Computed values

formula & symmetry & method & result \\
\hline
PbTiF5 & C2/c & r²SCAN+U & electron mass (along c) 13 m_e \\
orthorhombic SrYCr2O8 & F222 & r²SCAN+U & electron mass (along a) 2.6 m_e; electron mass (along b) 2.8 m_e; electron mass (along c) 5.7 m_e \\
monoclinic Li3Tl2RhO6 & C2/m & r²SCAN & electron mass (at 2° from the normal to the ab plane) 0.66 m_e; electron mass (along b) 0.94 m_e; electron mass (at 2° from a) 1.1 m_e \\
Rb2Hf6O13 & C2/m & r²SCAN & electron mass (at 2° from [10−1]) 0.56 m_e; electron mass (along b) 0.68 m_e; electron mass (at 28° from [101]) 0.70 m_e \\
β-CsCoO2 & - & r²SCAN+U & electron mass (along a) 14 m_e \\
monoclinic KFe2(HSeO3)(SeO3)3 & P2 & r²SCAN+U & electron mass (along b) 6.4 m_e \\
triclinic TaTe2Cl6 & P-1 & r²SCAN+rVV10 & electron mass (at 5° from a) 0.56 m_e; electron mass (at 5° from b) 1.9 m_e \\
triclinic Cr2Ti3V(PO4)6 & P1 & r²SCAN+U & electron mass (at 19° from a) 22 m_e; electron mass (at 16° from the normal to the ac plane) 47 m_e \\
SrGd2Al2O7 & I4/mmm & r²SCAN & electron mass (in the ab plane) 1.2 m_e; electron mass (along c) 2.5 m_e \\
rhombohedral AmOF & R-3m & r²SCAN & electron mass (in the ab plane) 7.7 m_e \\
trigonal CsSrBiBr6 & P312 & r²SCAN+rVV10 & electron mass (in the ab plane) 1.2 m_e; electron mass (along c) 0.82 m_e \\
orthorhombic Mn2CrNpO8 & Cmm2 & r²SCAN+U & electron mass (along a) 16 m_e; electron mass (along b) 22 m_e \\
orthorhombic RhOF & Pmmn & r²SCAN+rVV10 & electron mass (along b) 0.15 m_e; electron mass (along a) 5.2 m_e; electron mass (along c) 8.2 m_e \\
LaCdAsO & P4/nmm & r²SCAN & electron mass (in the ab plane) 0.55 m_e; electron mass (along c) 0.51 m_e \\
orthorhombic KFeCl3 & Pnma & r²SCAN+U & electron mass (along b) 16 m_e \\
triclinic Li2PbThBr8 & P-1 & r²SCAN+rVV10 & electron mass (along c) 0.86 m_e; electron mass (at 14° from the normal to the ac plane) 13 m_e \\